Task: estimate the r2SCAN+rVV10 result for one H2O molecule in carbon-doped oxide (SiCOH) with one CH3 for every three Si (amorphous Si₃₀C₁₀O₅₅H₃₀ model) (lowest-energy interstitial site of one cell, centre 2.73 Å from the nearest pristine host atom, shortest contact with the host H···O 2.15 Å, static configuration) (remark: the glass is a bond-switching model).
Answer: guest harm. vib. freq. (highest, glass fixed) 3810 1/cm, harmonic vibrational frequency of the guest's 2nd highest mode with the glass atoms frozen 3710 1/cm, harmonic vibrational frequency of the guest's 3rd highest mode with the glass atoms frozen 1600 1/cm, 4th highest harmonic frequency of the guest (host atoms fixed) 440 1/cm, 5th highest harmonic frequency of the guest (host atoms fixed) 380 1/cm and 6th highest harmonic frequency of the guest (host atoms fixed) 280 1/cm

Q: What does r2SCAN+rVV10 give for one Ne atom in amorphous SiO2 of low density (at one cell's lowest site, centred 2.91 Å from the nearest atom of the undisturbed glass, closest contact Ne to O 2.93 Å, at rest) (remark: the glass is a bond-switching model)?
A: The guest harm. vib. freq. (highest, glass fixed) is 100 1/cm, the harmonic vibrational frequency of the guest's 2nd highest mode with the glass atoms frozen is 60 1/cm and the harmonic vibrational frequency of the guest's 3rd highest mode with the glass atoms frozen is 40 1/cm.

Q: What does r2SCAN+rVV10 give for one CH4 molecule in borophosphosilicate glass with three B and two P to 14 Si (modelled as Si28B6P4O75) (at one cell's lowest site, centred 2.91 Å from the nearest atom of the undisturbed glass, closest contact H to O 2.40 Å, at rest) (remark: the glass is a bond-switching model)?
A: The 13th highest harmonic frequency of the guest (host atoms fixed) is 120 1/cm.

Task: estimate the r2SCAN+rVV10 result for one CH4 molecule in organosilicate glass (SiCOH) with two methyl groups to three Si (modelled as Si27C18O45H54) (at one cell's bottleneck, centred 1.98 Å from the nearest atom of the undisturbed glass, closest contact H to H 2.02 Å, at the transition state) (remark: the glass is a bond-switching model; one of the path's saddles is unconfirmed, so the barrier may be too low).
Answer: 7th highest harmonic frequency of the guest (host atoms fixed) 1320 1/cm, 8th highest harmonic frequency of the guest (host atoms fixed) 1310 1/cm, 9th highest harmonic frequency of the guest (host atoms fixed) 1310 1/cm, 10th highest harmonic frequency of the guest (host atoms fixed) 270 1/cm, 11th highest harmonic frequency of the guest (host atoms fixed) 190 1/cm and 12th highest harmonic frequency of the guest (host atoms fixed) 160 1/cm